First-principles data

InGaSeTe (R3m) by DFT (LDA) (remark: doubtful: it includes the strain energy of another functional's geometry) => formation enthalpy -0.33 eV per atom
tausonite (strontium titanium trioxide), under uniaxial strain of +2% in the [110] direction by GW (G0W0@PBE) => theoretical lowest direct band-gap energy E_dir 3.515 eV [expt.: unstrained SrTiO3 (cubic perovskite, Pm-3m): smallest direct gap 3.75 eV]
PbBi (Fm-3m) by MS2 (remark: doubtful: the k-mesh, or the interpolation on it, may be too coarse) => DOS within ~0.2 eV of EF 0.663 states/eV per atom, average vF 13.42 10⁵ m/s
MgCdHgSe3 (P3m1) by DFT-PBEsol => elastic tensor component C33 76.26 GPa, elastic tensor component C44 12.74 GPa, νH 0.366, longitudinal acoustic velocity (polycrystalline average) 3.494 km/s, polycrystalline transverse sound velocity 1.606 km/s, Debye temperature derived from elastic moduli 177.8 K
HfW (P4/mmm) by AM05 => theoretical bandgap energy 0.00 eV
MgAg3 (Pm-3m), lattice fixed to that of MgPd3 by SCAN => theoretical bandgap energy 0.00 eV
AlBN2 (P3m1) by DFT-r2SCAN => a-axis lattice constant 2.841 Å, c-axis lattice parameter 18.68 Å, crystallographic density Dx 3.348 g cm⁻³, average distance from each atom to its closest neighbor 1.664 Å
Al4P2AsSb (R3m) by DFT-r2SCAN (remark: without LO-TO splitting) => highest-frequency Γ mode without LO–TO splitting 453 1/cm
InAl2GaP3Sb (P1) by vdW-DF-cx (remark: doubtful: it includes the strain energy of another functional's geometry) => formation enthalpy -0.31 eV per atom
InGaPAs (P3m1) by MS2 => theoretical lowest direct band-gap energy E_dir 0.876 eV
Sc2InAlN4 (P4/mmm) by DFT-PBEsol => softest optical mode frequency at q = 0 (negative if unstable) -59.58 1/cm
SnSiGe2 (R3m) by PBEsol+SOC (remark: doubtful: it includes the strain energy of another functional's geometry) => formation enthalpy 0.08 eV per atom